First-principles data

Compound; Case; Functional; Remark; Coverage-induced change in adsorption energy from the clean surface (positive if weaker) [eV]
CH3CH(CH3)OH(ads) on Ru(0001) at a preadsorbed TMM coverage of 2.9 nm⁻²; 1.02 nm² cell, tmm: trimethylenemethane; r2SCAN+rVV10//rev-vdW-DF2; "the same calculation in rev-vdW-DF2 missed its lab check on clean surfaces; it binds differently on the clean surface"; 0.70
CH3CH(CH3)OH adsorbed on Rh(111) precovered with 1.9 (Cp) per nm²; 1.57 nm² cell; r2SCAN+rVV10//rev-vdW-DF2; "the same calculation in rev-vdW-DF2 missed its lab check on clean surfaces; the slab's lower magnetic state isn't used; the clean surface's cell may differ in width"; 0.17